DFT results

When one impact of a neutral 5 eV H atom on rearranged form of amorphous Si3N4 with NH2 and NH (incident along the normal, on a line that passes 1.12 Å from N 4.2 Å below the top and 0.41 Å from Si 5.2 Å below the top, slab at 0 K, at the moment of the greatest force on the projectile) is calculated with r2SCAN molecular dynamics (remark: one trajectory, not a mean; a learned potential made the glass), the force acting on the projectile is 14.4 eV/Å, the projectile–Si nearest-neighbor distance is 1.16 Å and the projectile depth d below the host's uppermost atom (d < 0 above it) is 4.22 Å.